Simulation summary

Zr3PtN (space group Cmcm), neutral Zr vacancy (14-fold site), 30-atom cell by PBEsol → electronic DOS in a window of about ±0.4 eV centered on the Fermi energy 0.679 states/eV per atom
vanadium germanide (V₇Ge) (space group Pm3̄), Ge-site Al, on 1 of 4 sublattice sites by MS0 (remark: doubtful: it includes the strain energy of another functional's geometry) → ΔE_sub 1.1 eV
lanthanum platinum hafnium germanide (La₂Pt₃HfGe₄) (space group C222) by N12 → electronic DOS in a window of about ±0.4 eV centered on the Fermi energy 0.421 states/eV per atom
TiAgCuMgS₄ (space group I4̄) by HSE06 → electron band mass 0.96 m_e
rubidium indium bismuth iodide (Rb₂InBiI₆) (space group R3) by PBEsol → second-order elastic constant C33 12.76 GPa, second-order elastic constant C44 7.82 GPa, ω_max(Γ) of the simulation cell 107.5 cm^-1, Poisson's ratio (Hill) 0.351, polycrystalline longitudinal elastic wave velocity v_l 2.050 km/s, transverse acoustic velocity v_T in polycrystalline form 0.982 km/s
GaTaO4 (space group Pbcn), (010) surface, 11.6 Å film by HSE06 → surface energy per unit area 1.1 J m-2
BaAg2BSe4 (space group I-42m), Al substituting for B, 1 in 4 by r²SCAN+SOC (remark: doubtful: it includes the strain energy of another functional's geometry) → ΔE_sub -2.0 eV
rubidium chloride (RbCl₂) (space group I4/mmm), neutral vacancy on the Rb sublattice, 30-atom simulation cell by r2SCAN → total spin moment m_s of the cell 1 μ_B, maximum local spin moment 0.173 μ_B
Mg3Y3AgCuZn (space group P-6) by r²SCAN+D3(BJ)-ATM → electronic DOS in a window of about ±0.4 eV centered on the Fermi energy 0.779 states/eV per atom
NbVP (space group P31m), W substituting for V, 1 in 9 by HSE06 → electronic DOS in a window of about ±0.4 eV centered on the Fermi energy 0.343 states/eV per atom
Mg₅SbZn₃S₉ (space group P1), well-separated dopants by LDA (remark: doubtful: it includes the strain energy of another functional's geometry) → pair interaction energy (negative = attractive) -0.245 eV
BaCu2InS4 (space group I-42m) by HISS → electronic DOS in a window of about ±0.4 eV centered on the Fermi energy 0.274 states/eV per atom
scandium silver selenide (Sc₅AgSe₈) (space group F4̄3m) by HSE06 → ρ_calc 4.503 g cm⁻³, average nearest-neighbour interatomic distance 2.615 angstrom, unit-cell parameter a 11.25 angstrom, avg. distance from Se to its 4 NNs 2.690 angstrom
Mg8AuAl2 (space group Immm), (001) surface, 7.1 Å film by r2SCAN → surface energy per unit area 0.8 J m-2
SrAu2SnSe3S (space group P1) by PET-MAD-S 1.6 (machine-learned potential) → formation enthalpy -0.8 eV atom⁻¹
ReKClF₅ (space group I4mm) by SevenNet-0 (machine-learned potential) → ω_max(Γ) of the simulation cell 592.7 cm^-1
ruthenium copper oxide (RuCuO₄) (space group P2₁/c), (0 0 1) surface, thickness t = 10.3 Å by PBEsol → electronic DOS in a window of about ±0.2 eV centered on the Fermi energy 0.595 states/eV per atom
Sc3IrGa3 (space group C2/m), neutral Sc vacancy (9-fold site), 42-atom cell, from the pure elements by r2SCAN → E_form 3.4 eV
Mg2Au4AgAl (space group R-3m) by PET-MAD-S 1.6 (machine-learned potential) → formation enthalpy -0.4 eV atom⁻¹
hafnium silicide (Hf₃Si₂) (space group P4/mbm), Si-site Sb, on 1 of 12 sublattice sites by HSE06 → electronic DOS in a window of about ±0.4 eV centered on the Fermi energy 0.481 states/eV per atom
Ra2AuO3 (space group Immm), (001) surface, 20.1 Å film by r²SCAN+SOC → electronic DOS in a window of about ±0.2 eV centered on the Fermi energy 0.070 states/eV per atom
intermetallic Fe₄Co₄Ni₅ (1 0 0) (space group I4/m), thickness t = 4.5 Å by r2SCAN → work function 4.3 eV
intermetallic CaPd₂Sn, slab model of the (001) surface, around 11 Å in thickness, indices relative to the ordered structure's axes by WC → electronic DOS in a window of about ±0.2 eV centered on the Fermi energy 0.388 states/eV per atom
intermetallic Fe₄PdNi₇ (space group P1̄) by LDA → electronic DOS in a window of about ±0.4 eV centered on the Fermi energy 1.137 states/eV per atom, spin polarisation of the electronic states near the Fermi level -48.50 %, maximum local spin moment 2.613 μ_B